First-principles data

HSE03 predicts that orthorhombic Y₃GaSe₂ [Immm] (+2% biaxial strain in (001), no Poisson relaxation) has a mean density of states in a window of roughly ±0.2 eV centred on EF of 0.182 states/eV per atom, a strain energy of 9.734 meV/atom and an average in-plane stress (tensile positive) of 3.050 GPa.